Simulation summary

When Ga-substituted polar orthorhombic ZrO2 with Ga on 6.25% of cation sites and 1.56% of the O sites vacant to compensate it ((001) film at -1% biaxial strain, one quasi-random Zr30Ga2O63 cell, uniform polarization reversal with oxygen crossing the cation planes, through Pbcm) is calculated with LDA (remark: not checked against measurements), the barrier height for polarization switching is 119.8 meV per formula unit, the energy offset of the reversed-polarization state from the starting state, without dopant migration is 11.1 meV per formula unit and the spontaneous polarization Ps (half the switched charge along c) is 71.5 μC/cm2.
We ran r²SCAN+rVV10 with HSE06 band edges on interstitial Cl (Cl_i) in ordered AlSb0.5As0.5 (P-4m2) (an ordered alloy, in the growth that favours it most, with chemical potentials relative to the elements of -2.31 eV for Cl) (remark: a lower state may be missing; not checked against measurements) and found that its defect formation energy ΔHD,q (q = +1, EF = EV) is 2.30 eV, its defect formation energy ΔHD,q (q = 0, EF = EV) is 3.16 eV, its defect formation energy ΔHD,q (q = -1, EF = EV) is 3.43 eV and its E_form (EF at midgap) is 2.77 eV.
We ran ωB97X-D3(BJ) on the transition state of the gas-phase ligand exchange Cu(P(CH3)3)(acac) + BH3 → CuH(P(CH3)3) + BH2OC(CH3)(CHC(CH3)(O)) (singlet path; acac: acetylacetonate) and found that its forming B–O bond length is 1.36 angstrom and its MBO of the forming B–O bond is 1.34.
We ran r²SCAN+rVV10 on the reaction OH* + AcOH → OAc* + H2O (surface group's replacement) on hydroxylated h-La2O3(0001) with 10.0 OH/nm² (1.20 nm² cell) (remark: not checked against measurements) and found that its reaction energy from separated reactants to separated products, best site found is -0.96 eV.